First-principles data

Task: estimate the GGA-PBE result for L12 Fe3Pt (under 3 GPa pressure).
Answer: magnetic moment per atom 2.09 μ_B/atom
In the lab, Fe3Pt (Cu3Au (L1_2) type, ordered, Pm-3m) at ambient pressure shows a saturation moment per atom of 2.2 μB (extrapolated to 0 K, magnetization).

Q: What does GGA-PBE give for Ta4Co7P6 (space group Im-3m, No. 229)?
A: The length of lattice vector a is 7.487 angstrom.

Task: estimate the GGA-PBEsol result for AgAuTe (space group Cmcm, No. 63) (-4.5% strain along the [001] axis, no transverse cell relaxation) (remark: without LO-TO splitting).
Answer: ω_max(Γ) 190 1/cm

Q: What does LDA give for Pb5C3Ge2 (space group R3m, No. 160)?
A: The electronic DOS in a window of about ±0.2 eV centered on the Fermi energy is 0.275 states/eV per atom.

Q: What does PBE+D3(BJ) give for HfZrSSe3 (space group P3m1)?
A: The VRH shear modulus G is 26.96 GPa, the Hill-averaged Young's modulus is 65.19 GPa, the single-crystal elastic constant C11 is 120.9 GPa, the single-crystal elastic constant C12 is 23.96 GPa and the single-crystal elastic constant C13 is 9.47 GPa.

Task: estimate the GGA-PBE result for 2H-YCuO2.
Answer: static dielectric constant κ 11.3

Q: What does HSE06@PBE give for MgZnO2 (space group R-3m) (+1% biaxial strain in the (0001) plane)?
A: The calculated E_gap is 4.08 eV.
In experiments on Mg0.5Zn0.5O (alloy), the band gap is 4.5 eV (film, metastable solid solution).

Q: What does r²SCAN+D3(BJ) give for Ga2CS (space group R3m, No. 160) (ε_[0001] = +1%, uniaxial)?
A: The calculated direct band gap is 1.611 eV.